First-principles data

Task: estimate the r2SCAN+rVV10//rev-vdW-DF2 result for the reaction HCOOH* → HCO* + OH* on Ru(10-15) precovered with 1.2 dmbd per nm² (1.69 nm² cell, dmbd: 2,3-dimethylbutadiene) (remark: not checked against measurements; an adsorbed state may be short-lived).
Answer: surface reaction energy ΔE, each adsorbate in its own cell -1.28 eV